Computed values

With r2SCAN+rVV10, we obtain for PdSn₄P₂ [P2/m, #10] a reflectivity at 450 nm of 43 %, a reflectivity at 550 nm of 49 %, a reflectivity at 633 nm of 46 % and a reflectivity at 650 nm of 46 %.
With r2SCAN meta-GGA, we obtain for La₄Pt₃Te [P6₃/mmc, #194] a reflectivity at 450 nm of 29 %, a reflectivity at 550 nm of 31 %, a reflectivity at 633 nm of 65 % and a reflectivity at 650 nm of 65 %.
Calculations on Y₃Zn₉Al₂ [Immm, #71] with r2SCAN meta-GGA yield a reflectivity at 450 nm of 56 %, a reflectivity at 550 nm of 57 %, a reflectivity at 633 nm of 58 % and a reflectivity at 650 nm of 59 %.
With r2SCAN+rVV10, we obtain for La₄SnBi₂Te [I-4m2, #119] a reflectivity at 450 nm of 37 %, a reflectivity at 550 nm of 36 %, a reflectivity at 633 nm of 36 % and a reflectivity at 650 nm of 36 %.
Calculations on Ba₂Pt₆GaGe [R-3m, #166] with r2SCAN meta-GGA yield a reflectivity at 450 nm of 54 %, a reflectivity at 550 nm of 48 %, a reflectivity at 633 nm of 50 % and a reflectivity at 650 nm of 51 %.
Calculations on BiIn₂Te₃ [Immm, #71] with r2SCAN+rVV10 yield a reflectivity at 450 nm of 65 %, a reflectivity at 550 nm of 60 %, a reflectivity at 633 nm of 60 % and a reflectivity at 650 nm of 60 %.
With r2SCAN meta-GGA, we obtain for Ta₆CN [P-31c, #163] a reflectivity at 450 nm of 54 %, a reflectivity at 550 nm of 53 %, a reflectivity at 633 nm of 53 % and a reflectivity at 650 nm of 53 %.
With r2SCAN meta-GGA, we obtain for TiPd₅Ge [P4/mmm, #123] a reflectivity at 450 nm of 61 %, a reflectivity at 550 nm of 64 %, a reflectivity at 633 nm of 64 % and a reflectivity at 650 nm of 63 %.
Calculations on Au₃Sb [Pmmn, #59] with r2SCAN meta-GGA yield a reflectivity at 450 nm of 68 %, a reflectivity at 550 nm of 73 %, a reflectivity at 633 nm of 75 % and a reflectivity at 650 nm of 75 %.
With r2SCAN meta-GGA, we obtain for YSc₂MgPt₂ [P-3m1, #164] a reflectivity at 450 nm of 36 %, a reflectivity at 550 nm of 48 %, a reflectivity at 633 nm of 54 % and a reflectivity at 650 nm of 56 %.
With r2SCAN meta-GGA, we obtain for Y₂Rh₂In [C2/c, #15] a reflectivity at 450 nm of 51 %, a reflectivity at 550 nm of 50 %, a reflectivity at 633 nm of 51 % and a reflectivity at 650 nm of 53 %.
Calculations on La₄As₃ [I-43d, #220] with r2SCAN+rVV10 yield a reflectivity at 450 nm of 33 %, a reflectivity at 550 nm of 27 %, a reflectivity at 633 nm of 32 % and a reflectivity at 650 nm of 33 %.
Calculations on Lu₃Ir₃Ga₈ [Immm, #71] with r2SCAN meta-GGA yield a reflectivity at 450 nm of 48 %, a reflectivity at 550 nm of 51 %, a reflectivity at 633 nm of 49 % and a reflectivity at 650 nm of 48 %.
Calculations on CoGa₃ [Pnma, #62] with r2SCAN meta-GGA yield a reflectivity at 450 nm of 51 %, a reflectivity at 550 nm of 49 %, a reflectivity at 633 nm of 51 % and a reflectivity at 650 nm of 51 %.
Calculations on Y8C3NSe3 [R-3m] with r2SCAN meta-GGA yield a reflectivity at 450 nm of 27 %, a reflectivity at 550 nm of 31 %, a reflectivity at 633 nm of 31 % and a reflectivity at 650 nm of 31 %.
Calculations on YRhSi [Pnma] with r2SCAN meta-GGA yield a reflectivity at 450 nm of 44 %, a reflectivity at 550 nm of 47 %, a reflectivity at 633 nm of 42 % and a reflectivity at 650 nm of 42 %.
With r2SCAN meta-GGA, we obtain for Sr3Rh2Cu [R-3c] a reflectivity at 450 nm of 42 %, a reflectivity at 550 nm of 46 %, a reflectivity at 633 nm of 48 % and a reflectivity at 650 nm of 48 %.
With r2SCAN meta-GGA, we obtain for Sc₃BC₃ [Cmcm, #63] a reflectivity at 450 nm of 31 %, a reflectivity at 550 nm of 32 %, a reflectivity at 633 nm of 36 % and a reflectivity at 650 nm of 37 %.
With r2SCAN meta-GGA, we obtain for Hf₂CoRh [P4/mmm, #123] a reflectivity at 450 nm of 40 %, a reflectivity at 550 nm of 44 %, a reflectivity at 633 nm of 43 % and a reflectivity at 650 nm of 43 %.
Calculations on Ca₃AuSi₃ [C2/m, #12] with r2SCAN meta-GGA yield a reflectivity at 450 nm of 44 %, a reflectivity at 550 nm of 42 %, a reflectivity at 633 nm of 41 % and a reflectivity at 650 nm of 40 %.
With r2SCAN meta-GGA, we obtain for ScZr₂N₃ [P-3m1, #164] a reflectivity at 450 nm of 12 %, a reflectivity at 550 nm of 82 %, a reflectivity at 633 nm of 88 % and a reflectivity at 650 nm of 88 %.
With r2SCAN meta-GGA, we obtain for La8GaAl2 [C2/m] a reflectivity at 450 nm of 66 %, a reflectivity at 550 nm of 64 %, a reflectivity at 633 nm of 64 % and a reflectivity at 650 nm of 64 %.
Calculations on Ag5Ge2O6 [P-31m] with r2SCAN meta-GGA yield a reflectivity at 450 nm of 21 %, a reflectivity at 550 nm of 17 %, a reflectivity at 633 nm of 21 % and a reflectivity at 650 nm of 22 %.
Calculations on La₄IrCu [P2₁/m, #11] with r2SCAN meta-GGA yield a reflectivity at 450 nm of 44 %, a reflectivity at 550 nm of 59 %, a reflectivity at 633 nm of 65 % and a reflectivity at 650 nm of 66 %.
With r2SCAN+rVV10, we obtain for BaZnP [C2/m, #12] a reflectivity at 450 nm of 36 %, a reflectivity at 550 nm of 34 %, a reflectivity at 633 nm of 33 % and a reflectivity at 650 nm of 32 %.
Calculations on Ca5Ag2Au [I4/mcm] with r2SCAN meta-GGA yield a reflectivity at 450 nm of 64 %, a reflectivity at 550 nm of 70 %, a reflectivity at 633 nm of 73 % and a reflectivity at 650 nm of 73 %.
With r2SCAN meta-GGA, we obtain for Mg₄In₂Bi [Cmcm, #63] a reflectivity at 450 nm of 72 %, a reflectivity at 550 nm of 69 %, a reflectivity at 633 nm of 69 % and a reflectivity at 650 nm of 69 %.
Calculations on BaNi2Sn2 [C2/m] with r2SCAN meta-GGA yield a reflectivity at 450 nm of 36 %, a reflectivity at 550 nm of 48 %, a reflectivity at 633 nm of 50 % and a reflectivity at 650 nm of 51 %.
With r2SCAN meta-GGA, we obtain for Sr₂Ir₄InSb₃ [P-4m2, #115] a reflectivity at 450 nm of 43 %, a reflectivity at 550 nm of 50 %, a reflectivity at 633 nm of 53 % and a reflectivity at 650 nm of 54 %.
With r2SCAN meta-GGA, we obtain for YPt₂Si [Cmcm, #63] a reflectivity at 450 nm of 47 %, a reflectivity at 550 nm of 48 %, a reflectivity at 633 nm of 45 % and a reflectivity at 650 nm of 45 %.
With r2SCAN meta-GGA, we obtain for Y₅PS₅ [C2/m, #12] a reflectivity at 450 nm of 18 %, a reflectivity at 550 nm of 8 %, a reflectivity at 633 nm of 6 % and a reflectivity at 650 nm of 8 %.
Calculations on TiPd5Cu2 [Pbam] with r2SCAN meta-GGA yield a reflectivity at 450 nm of 63 %, a reflectivity at 550 nm of 67 %, a reflectivity at 633 nm of 68 % and a reflectivity at 650 nm of 68 %.